{"formula": "MgCu4Sn", "sg": "F-43m", "case": "(110) surface", "xc": "r2SCAN", "surface energy per unit area [J/m^2]": 1.39}
{"formula": "Ca₄MgPdSi₂ (321) surface", "sg": "I4/mcm", "xc": "PBEsol", "surface energy per unit area [J/m^2]": 0.92}